DFT results

TASK run on Mg_Ga substituent at a Ga dangling-bond site with three N back-bonds near the Si3N4/polar-GaN interfaces, in the GaN, 0.6 Å away from interface 1 with Si3N4, gallium face (0001) (remark: one site in one model; the defect moves or rebonds away from this site; the same calculation in HSE06 missed its lab check) finished: transition level above valence band of GaN (0/-2) = 2.84 eV
rev-vdW-DF2 run on hydroxylated m-HfO2(001) (7.6 μ-OH per nm²), band of the antisymmetric Hf-O stretch of O bonded to two Hf and Mo (mixed with the antisymmetric Mo-O stretch of O bonded to two Hf and Mo; the higher in wavenumber of 2 such; one mode per cell) at the reacting site after the step O-H* + O-MoO2Cl* → (O)2MoO2* + HCl (earlier: MoO2Cl2 binds at O-H and loses Cl as HCl), supercell cross-section 1.1 nm² (remark: not checked against measurements; the product may have lower forms) finished: infrared intensity (per cell, field normal to the surface) = 2.7 km/mol
HSE06 at r2SCAN's lattice run on alpha-Al2O3 (R-3c), Ga on Al's site next to N on O's site, charge +2, C1 symmetry finished: bond length N-O (at the defect) = 1.434 Å
rev-vdW-DF2 run on OH* on F-precovered Ir(211), 12.8 F nm⁻², cell cross-section 1.09 nm^2 (remark: the layer rearranges into a higher form than its reference, and a lower one may exist) finished: shortest bond from adsorbate O to surface Ir = 2.03 Å, O-H bond length within the adsorbate = 1.03 Å
r2SCAN run on zinc-blende GaAs (F-43m), Be on Ga's site next to O on As's site, charge 0, C3v symmetry, atom: the defect's O, with 3 Ga as neighbours finished: on-site force constant (stiffest axis, with all other atoms held) = 8.93 eV/Å², on-site force constant (middle axis, with all other atoms held) = 8.92 eV/Å², on-site force constant (softest axis, with all other atoms held) = 3.81 eV/Å²
r2SCAN+rVV10 run on Q³ α-cristobalite SiO2(101) surface (4.9 SiOH nm⁻²), band of the O-H stretch of weakly hydrogen-bonded OH bonded to Hf and Si (mixed with the O-H stretch of hydrogen-bonded OH bonded to Si; one mode per cell) at the reacting site after the step O-HfCl3* + glycol → O-HfCl2(OCH2CH2OH)* + HCl (earlier: HfCl4 binds at O-H and loses Cl as HCl), supercell cross-section 1.6 nm² (remark: such values missed their lab check in r2SCAN+rVV10; the product may have lower forms; rough for a hydrogen-bonded group) finished: anharmonic wavenumber (Morse estimate) = 3469 cm-1
PBEsol at r2SCAN's lattice run on Cu2O (Pn-3m), N on O's site next to a vacancy of O, charge -1, Cs but nearly C3v symmetry, local vibrational mode: the 2nd highest of 3 (remark: its lab check passed, but had no case like this; the structure may be metastable in r2SCAN) finished: harmonic wavenumber = 688 cm-1
optB88-vdW on rev-vdW-DF2 geometries run on bare Cu(100), ordered monolayer of the carboxylic acid C13H10O2 (R-COOH → RCOO* + ½ H2, R = biphenyl-4-yl), 4.51 molecules per nm², 2 per cell (remark: not checked against measurements; noisy by about 0.05 eV) finished: work function of the uncoated surface = 4.83 eV
rev-vdW-DF2 run on the transition state for diffusion of C into the stepped Rh(211) surface, 1.4 C atoms/nm², between its most stable site on the surface and that up to 2.15 Å deep finished: vibrational frequency of C in the fixed host (lower of two modes across the path) = 591 cm⁻¹, vibrational frequency of C in the fixed host (higher of two modes across the path) = 830 cm⁻¹
RPBE run on AlN (P63mc), periodically ordered alloy containing 1 O_N per 8 N lattice sites, wurtzite-derived Al8N7O supercell, neutral, Cm, under (10-10)[-12-10] shear, other stress components fully relaxed (remark: not checked against measurements; the structure may change to another form before the highest stress; may be of another magnetic state; the cell distorts with no load, and only one orientation of that was followed; earlier instabilities weren't tested) finished: engineering shear strain at the peak stress = 24.1 %, change in the ideal shear strength from the pure host's = -11.7 %
r2SCAN run on amorphous mixed oxide of indium, gallium and zinc in the atomic proportions 1:4:1, O atom (bonded to 2 In, 1 Ga and 1 Zn; 3.21 Å from the defect) at an O vacancy holding one H (charge +1; as H on metal; the missing O was bonded to 2 Ga and 1 Zn; nearest metals Zn at 1.6 Å, Ga at 1.7 Å, Ga at 3.1 Å, Ga at 3.1 Å and Ga at 3.3 Å) (remark: such values missed their lab check; a learned potential made the glass) finished: quadrupole coupling C_Q of ¹⁷O = 1.77 MHz, field-gradient asymmetry η = 0.52
LC-ωPBE-D3(BJ)/SMD//B3LYP-D4 run on aqueous Si-Si bond cleavage of Si(OH)2-Si by OH⁻ plus N(CH3)4⁺, ten-atom silicon cage capped with H, edge site, as on the (100) face (cluster model), 3 more waters included explicitly, 1 mol dm⁻³ etchant with its components already associated, proceeds associatively (remark: this method missed its lab check; the change with temperature is unreliable) finished: log10 of the Eyring rate per bond in s⁻¹ (80 °C, 1 mol/L of preassociated etchant) = 4.2
r2SCAN-D4/SMD//B3LYP-D4 run on reaction of Si(OH)3-OH with OH⁻ in water that cleaves its Si-O bond, microsolvated by 6 extra waters, 1 mol/L etchant, associative route (remark: this method missed its lab check) finished: Gibbs energy barrier at 25 °C (largest rise from the reactants or any minimum reached first) = 58.5 kJ/mol, log10 of the Eyring rate per bond in s⁻¹ (25 °C, 1 mol/L of etchant) = 2.5
harmonic transition-state theory on r2SCAN+rVV10//rev-vdW-DF2 run on reaction Ru(cymene)(tmm)* → Ru(cymene)* + tmm* on Ru(0001) precovered with 7.5 CO per nm², 1.59 nm² cell, cymene: p-cymene, tmm: trimethylenemethane (remark: the same calculation in rev-vdW-DF2 missed its lab check on clean surfaces' barriers; the path may rise further; any barrier to entering the layer is left out; only an estimate, as no saddle converged; may be too fast, as any rise to the separated fragments isn't counted) finished: log10 of the reaction probability per collision from the gas (300 °C, if the layer doesn't block it) = 0.0
r2SCAN+rVV10 run on (Zn, Sn) co-doped layered hexagonal GaN with 4.17% Zn and 4.17% Sn on the cation sites, layers held flat, fully relaxed, single Ga44Zn2Sn2N48 SQS (remark: not checked against measurements) finished: energy relative to the wurtzite phase = 462.3 meV per formula unit
rev-vdW-DF2 run on adsorbed TiCl4 on the silicon-terminated (111) surface of C54-phase TiSi2 already bearing 17.6 hydrogen adatoms per square nanometer, cell cross-section 1.36 nm^2 (remark: the layer has a lower arrangement that the search missed; the search may have missed a lower arrangement of the layer; may include a further rebuilding of the surface; a rough estimate, and no saddle; the path's top lies elsewhere) finished: energy to press the molecule through the layer, relative to the gas = 0.17 eV